Computed values

Compound & Space group & Theory & Remark & Result \\
\hline
triclinic C$_{13}$H$_{14}$FIN$_{2}$ & P$\bar{1}$, no. 2 & HSE06 & - & calculated minimum vertical gap between the valence and conduction bands 4.19 eV; calculated band gap with SOC 4.16 eV; calculated E$_{g}$^dir (with SOC) 4.19 eV \\
monoclinic K$_{2}$TcI$_{4}$Br$_{2}$ & C2/m, no. 12 & r2SCAN+rVV10 & - & calculated minimum vertical gap between the valence and conduction bands 1.19 eV; calculated band gap with SOC 1.13 eV \\
monoclinic Hg$_{2}$ReBr$_{8}$ & C2/m, no. 12 & HSE06 & - & calculated minimum vertical gap between the valence and conduction bands 2.19 eV \\
δ′-SrSiO$_{3}$ & - & HSE06 & - & calculated minimum vertical gap between the valence and conduction bands 6.53 eV; calculated band gap with SOC 6.51 eV \\
cubic AcAu$_{3}$Sc$_{4}$O$_{12}$ & Im$\bar{3}$, no. 204 & HSE06 & - & calculated minimum vertical gap between the valence and conduction bands 3.52 eV; calculated band gap with SOC 3.35 eV; calculated E$_{g}$^dir (with SOC) 3.53 eV \\
orthorhombic Rb$_{2}$Cd$_{5}$As$_{4}$ & Cmcm, no. 63 & HSE06 & - & calculated minimum vertical gap between the valence and conduction bands 0.40 eV; calculated band gap with SOC 0.32 eV; calculated E$_{g}$^dir (with SOC) 0.32 eV \\
AcIrH4 & C2/c & HSE06 & - & calculated minimum vertical gap between the valence and conduction bands 2.28 eV; calculated band gap with SOC 1.96 eV; calculated E$_{g}$^dir (with SOC) 1.97 eV \\
hexagonal BaEu$_{6}$H$_{2}$Si$_{3}$B$_{6}$O$_{26}$ & P6mm, no. 183 & HSE06 & - & calculated minimum vertical gap between the valence and conduction bands 3.30 eV \\
C26H30O19 & C2 & HSE06 & - & calculated minimum vertical gap between the valence and conduction bands 3.76 eV; calculated band gap with SOC 3.72 eV \\
Sr2CaAsN & Imma & HSE06 & - & calculated minimum vertical gap between the valence and conduction bands 1.11 eV; calculated band gap with SOC 1.11 eV \\
rhombohedral Tl$_{2}$TmInBr$_{6}$ & R3, no. 146 & HSE06 & 4f levels left out & calculated minimum vertical gap between the valence and conduction bands 3.33 eV; calculated band gap with SOC 3.13 eV; calculated E$_{g}$^dir (with SOC) 3.20 eV \\
orthorhombic ZrGeTeSe$_{3}$ & Cmc2$_{1}$, no. 36 & HSE06 & - & calculated minimum vertical gap between the valence and conduction bands 1.41 eV; calculated band gap with SOC 1.25 eV; calculated E$_{g}$^dir (with SOC) 1.34 eV \\
monoclinic In$_{2}$ThCl$_{6}$ & P2$_{1}$/c, no. 14 & HSE06 & - & calculated minimum vertical gap between the valence and conduction bands 4.40 eV; calculated band gap with SOC 4.24 eV; calculated E$_{g}$^dir (with SOC) 4.36 eV \\
AsOF & Pna21 & HSE06 & - & calculated minimum vertical gap between the valence and conduction bands 5.63 eV; calculated band gap with SOC 5.42 eV \\
monoclinic SrFePoO$_{6}$ & C2, no. 5 & HSE06 & - & calculated minimum vertical gap between the valence and conduction bands 1.98 eV; calculated band gap with SOC 1.88 eV \\
monoclinic RbNaMnBr$_{4}$ & P2$_{1}$/m, no. 11 & HSE06 & - & calculated minimum vertical gap between the valence and conduction bands 4.62 eV \\
orthorhombic C$_{2}$H$_{8}$I$_{3}$NSn & Pna2$_{1}$, no. 33 & r2SCAN+rVV10 & - & calculated minimum vertical gap between the valence and conduction bands 2.91 eV; calculated band gap with SOC 2.78 eV \\
tetragonal CsRbK$_{2}$OBr$_{2}$ & I4mm, no. 107 & HSE06 & - & calculated minimum vertical gap between the valence and conduction bands 2.31 eV; calculated band gap with SOC 2.30 eV \\
orthorhombic PdCrO$_{4}$ & Cmmm, no. 65 & HSE06 & - & calculated minimum vertical gap between the valence and conduction bands 1.75 eV \\
CsRbGeSe2S & C2/m & HSE06 & - & calculated minimum vertical gap between the valence and conduction bands 3.00 eV; calculated band gap with SOC 2.94 eV \\
orthorhombic Ba$_{5}$As$_{2}$OSe & Cmc2$_{1}$, no. 36 & HSE06 & - & calculated minimum vertical gap between the valence and conduction bands 1.14 eV; calculated band gap with SOC 1.09 eV \\
cubic RbAmO$_{3}$ & Pm$\bar{3}$m, no. 221 & HSE06 & - & calculated minimum vertical gap between the valence and conduction bands 2.51 eV \\
monoclinic Rb$_{2}$Li$_{2}$PaSe$_{4}$ & C2/m, no. 12 & HSE06 & - & calculated minimum vertical gap between the valence and conduction bands 2.27 eV \\
BaPrAlSe4 & P21/m & HSE06 & 4f levels left out & calculated minimum vertical gap between the valence and conduction bands 2.26 eV \\